DFT results

When Ti6SnPb (#38) is calculated with PBEsol, the ΔH_f is -0.24 eV per atom. We ran r2SCAN+rVV10+SOC on YAgSn2S4 (P2/m) and found that its ΔH_f is -0.99 eV per atom. When ZrPt3S3Se5 (#6) is calculated with LDA (remark: doubtful: it includes the strain energy of another functional's geometry), the ΔH_f is -0.65 eV per atom. When Hf2GaC (#194) is calculated with HSE06, the ΔH_f is -0.87 eV per atom. When Mg3Rh2PdIn3 (P-62m) is calculated with LDA, the ΔH_f is -0.45 eV per atom. We ran WC on ordered Mg0.5Zn0.5O (#123) (remark: doubtful: it includes the strain energy of another functional's geometry) and found that its ΔH_f is -2.08 eV per atom. We ran LAK on Ta2NbAsP2 (#38) (remark: doubtful: it includes the strain energy of another functional's geometry) and found that its ΔH_f is -0.84 eV per atom. When TiIrGe (#216) is calculated with vdW-DF3-opt2, the ΔH_f is -0.62 eV per atom. We ran MACE-MPA-0 (machine-learned potential) on Y3PtZn2 (P4/mmm) and found that its ΔH_f is -0.66 eV per atom. We ran optPBE-vdW on HgZn4S4Se (#44) and found that its ΔH_f is -0.72 eV per atom. We ran PET-MAD-S 1.6 (machine-learned potential) on YZrCu2Ge2 (P-6m2) and found that its ΔH_f is -0.69 eV per atom. We ran r²SCAN on YIn2Al (#123) and found that its ΔH_f is -0.46 eV per atom. We ran PBEsol on ordered Zn0.5Hg0.5O (#166) and found that its ΔH_f is -0.87 eV per atom. When Be3ZnS3Se (#156) is calculated with LDA+SOC (remark: doubtful: it includes the strain energy of another functional's geometry), the ΔH_f is -0.98 eV per atom. We ran r²SCAN on YZr3 (#25) and found that its ΔH_f is 0.06 eV per atom. We ran HSE06 on ordered Cs0.5Rb1.5S (#115) (remark: doubtful: it includes the strain energy of another functional's geometry) and found that its ΔH_f is -1.07 eV per atom. When Cd4Se3Te (R3m) is calculated with r2SCAN+SOC, the ΔH_f is -0.70 eV per atom. We ran vdW-DF2 on PbGeS2Se2 (#12) and found that its ΔH_f is -0.21 eV per atom. We ran HSE06 on Ti3Pt4 (I4/mmm) and found that its ΔH_f is -0.97 eV per atom. When Ca2Li2SeTeF2 (#99) is calculated with PBEsol, the ΔH_f is -2.34 eV per atom. We ran LDA on MnIn4 (#229) (remark: doubtful: it includes the strain energy of another functional's geometry) and found that its ΔH_f is 0.07 eV per atom. We ran mBEEF on Ca2HgO3 (#166) (remark: doubtful: it includes the strain energy of another functional's geometry) and found that its ΔH_f is -2.35 eV per atom. When Cu4Ag4Ge (#139) is calculated with r²SCAN, the ΔH_f is 0.15 eV per atom. We ran r²SCAN on In2B3P4As (#160) and found that its ΔH_f is 0.04 eV per atom.